First-principles data

- gamma-magnesium hydride [Pbcn]: PET-OMat-S (machine-learned potential) energy relative to the rutile phase 2.14 meV/atom